{"formula": "CoNiAgAl3", "sg": "I4/mmm", "xc": "HISS", "computed E_gap [eV]": 0.0}